Simulation summary

Q: What does HSE06 + SOC give for electrons in Sr2AlO3F [P4/nmm]?
A: The S (300 K, doping 1e+18 cm⁻³) is -410 μV K⁻¹, the S (300 K, doping 1e+19 cm⁻³) is -219 μV K⁻¹, the S (300 K, doping 1e+20 cm⁻³) is -71 μV K⁻¹ and the S (300 K, doping 1e+21 cm⁻³) is -24 μV K⁻¹.

Task: estimate the HSE06 + SOC result for p-type carriers in orthorhombic AgSrAsO<sub>4</sub> [Cmcm].
Answer: S (300 K, doping 1e+18 cm⁻³) 659 μV K⁻¹, S (300 K, doping 1e+19 cm⁻³) 461 μV K⁻¹, S (300 K, doping 1e+20 cm⁻³) 268 μV K⁻¹ and S (300 K, doping 1e+21 cm⁻³) 110 μV K⁻¹